DFT results

compound, space group, functional, result
AgMn(PO4)2, C2/m, HSE06 hybrid DFT, largest absolute integrated magnetization in any Mn atomic sphere 2.60 Bohr magnetons; largest absolute integrated magnetization in any Ag atomic sphere 0.55 Bohr magnetons
triclinic C34H28Cl4Cu2N2O8, P-1, HSE06 hybrid DFT, largest absolute integrated magnetization in any Cu atomic sphere 0.76 Bohr magnetons